Computed values

At the r²SCAN+rVV10 level, a surface Ru atom (bonded to 6 Al and 4 Ru, and to Zn of the adsorbate; 0.1 Å above the adsorbate-free surface's top heavy atom; one of 2 alike) beside intact adsorbed ZnMe2 on pristine RuAl(110) (coverage 1.00 per nm²) (remark: at best metastable, as a reacted form is lower) shows a shortest Ru–Al bond length of 2.57 Å, a longest Ru–Al bond length of 2.66 Å, a smallest bonded Ru–Ru distance of 2.89 Å, a d_max(Ru–Ru) of 3.17 Å and a ruthenium–zinc bond distance to the adsorbate of 2.50 Å.